Calculated properties

According to PBEsol on HSE06 geometries, substitutional F on the O site adjacent to a H interstitial defect in hafnon (hafnium silicate) (charge +1, spin 1/2, about C1 symmetry, nucleus: F with 1 Si at 1.70 Å and 2 Hf at 2.28 to 2.60 Å, part of the defect, 2.01 Å from the atom with the most spin) (remark: this charge is never the stable one; in a test radical the isotropic part was over 25% off the all-electron value) has a Fermi contact hyperfine constant for ¹⁹F of 406 MHz and an axial component b of the fluorine-19 hyperfine interaction (A∥ = a_iso + 2b) of 119 MHz. According to HSE, substitutional F on the O site adjacent to substitutional Mg on the Hf site in polar orthorhombic hafnia (Pca2₁) (charge 0, spin 1/2, on the O site with 3 Hf at a mean 2.10 Å, about C1 symmetry, nucleus: F with 2 Hf at 2.10 to 2.22 Å and 1 Mg at 2.33 Å, part of the defect, 3.06 Å from the atom with the most spin) (remark: this charge is never the stable one; the electron may be partly the host's own; in a test radical the isotropic part was over 25% off the all-electron value) has a Fermi contact hyperfine constant for ¹⁹F of -1.29 MHz and an axial component b of the fluorine-19 hyperfine interaction (A∥ = a_iso + 2b) of 3.92 MHz. At the PBEsol on HSE06 geometries level, substitutional Cl on the O site adjacent to substitutional F on the O site in monoclinic zirconium dioxide (P2₁/c) (charge -1, spin 1/2, on the O site with 3 Zr at a mean 2.09 Å and the O site with 3 Zr at a mean 2.09 Å, about C1 symmetry, nucleus: F with 3 Zr at 2.16 to 2.35 Å, part of the defect, 4.63 Å from the atom with the most spin) (remark: this charge is never the stable one; in a test radical the isotropic part was over 25% off the all-electron value) shows a Fermi contact hyperfine constant for ¹⁹F of 6.75 MHz and an axial component b of the fluorine-19 hyperfine interaction (A∥ = a_iso + 2b) of 2.12 MHz. At the PBEsol on HSE06 geometries level, substitutional F on the O site adjacent to substitutional N on the O site in ZrSiO₄ (zirconium silicate) (I4₁/amd) (charge -1, spin 1/2, about Cs symmetry, nucleus: F with 1 Si at 1.67 Å and 2 Zr at 2.26 to 2.57 Å, part of the defect, 2.26 Å from the atom with the most spin) (remark: this charge is never the stable one; in a test radical the isotropic part was over 25% off the all-electron value) shows a Fermi contact hyperfine constant for ¹⁹F of -12.4 MHz and an axial component b of the fluorine-19 hyperfine interaction (A∥ = a_iso + 2b) of 12.4 MHz. At the HSE level, substitutional F on the C site adjacent to substitutional Mg on the Si site in 4H-silicon carbide (4H polytype, charge 0, spin 1/2, on the hexagonal site of C and the quasi-cubic site of Si, about C1 symmetry, nucleus: F with 2 Si at 1.80 to 2.03 Å and 1 Mg at 2.06 Å, part of the defect, 2.62 Å from the atom with the most spin) (remark: this charge is never the stable one; in a test radical the isotropic part was over 25% off the all-electron value) shows a Fermi contact hyperfine constant for ¹⁹F of 1279 MHz and an axial component b of the fluorine-19 hyperfine interaction (A∥ = a_iso + 2b) of 62.9 MHz. At the PBEsol on HSE06 geometries level, substitutional F on the O site adjacent to substitutional Sc on the Mg site in periclase (magnesium oxide) (charge 0, spin 1, about Cs symmetry, nucleus: F with 3 Mg at 1.95 to 1.98 Å and 1 Sc at 2.34 Å, part of the defect, 2.34 Å from the atom with the most spin) (remark: the ground state is unsure; not a gapped ground state in this method; in a test radical the isotropic part was over 25% off the all-electron value) shows a Fermi contact hyperfine constant for ¹⁹F of 526 MHz and an axial component b of the fluorine-19 hyperfine interaction (A∥ = a_iso + 2b) of 26.4 MHz. According to PBEsol on HSE06 geometries, substitutional Ca on the Ga site adjacent to substitutional F on the O site in monoclinic gallium(III) oxide (charge +1, spin 1/2, on the O site with 3 Ga at a mean 1.91 Å and the Ga site with 6 O at a mean 2.00 Å, about C1 symmetry, nucleus: F with 2 Ga at 1.90 to 2.18 Å and 1 Ca at 2.24 Å, part of the defect, 3.58 Å from the atom with the most spin) (remark: in a test radical the isotropic part was over 25% off the all-electron value) has a Fermi contact hyperfine constant for ¹⁹F of -0.39 MHz and an axial component b of the fluorine-19 hyperfine interaction (A∥ = a_iso + 2b) of 0.68 MHz. According to DD-PBE0 on HSE06 geometries, substitutional F on the O site adjacent to substitutional P on the Si site in Si₂N₂O (disilicon dinitride oxide) (Cmc2₁) (charge +1, spin 1/2, about C1 symmetry, nucleus: F with 1 Si at 1.60 Å, part of the defect, 2.86 Å from the atom with the most spin) has a Fermi contact hyperfine constant for ¹⁹F of 2.20 MHz, an axial component b of the fluorine-19 hyperfine interaction (A∥ = a_iso + 2b) of 1.12 MHz and an atomic spin population (Voronoi partitioning) of 0.001 electrons.